crystal	symmetry	system	functional	²⁷Al nuclear quadrupole coupling constant (NQCC) [MHz]	atomic spin population (Voronoi partitioning) [electrons]
w-aluminum nitride	-	point defect Au_{Al}, charge +2, spin 1, about C3v symmetry, nucleus: Al with 4 N at 1.87 to 1.96 Å, 3.11 Å from the atom with the most spin, mean of 3 alike	DD-PBE0 on HSE06 geometries	6.32	0.002
theta-aluminum oxide	C2/m, No. 12	N_{O}–V_{Al} complex, charge -2, spin 1, on the Al site with 4 O at a mean 1.77 Å and the O site with 3 Al at a mean 1.83 Å, about Cs symmetry, nucleus: Al with 6 O at 1.84 to 1.96 Å, part of the defect, 3.53 Å from the atom with the most spin	DD-PBE0 on HSE06 geometries	4.93	0.000